Simulation summary

AlInO in R-3m | DFT-r2SCAN | E_form -1.49 eV per atom
CsGe2Pt2 in Fmmm | DFT-r2SCAN | E_form -0.52 eV per atom
ScSn2 in I41/amd | DFT-r2SCAN | E_form -0.47 eV per atom
IrO6RuTe in P21 | r²SCAN+rVV10 | E_form -1.06 eV per atom
CdI2-type cobalt(IV) oxide | r²SCAN+U+rVV10 | E_form -0.81 eV per atom
Be4CoMn in P63mc | DFT-r2SCAN | E_form -0.30 eV per atom
Ca2Ge5La3 in Pnma | DFT-r2SCAN | E_form -0.84 eV per atom
Ge2TaV in Pnnm | DFT-r2SCAN | E_form -0.25 eV per atom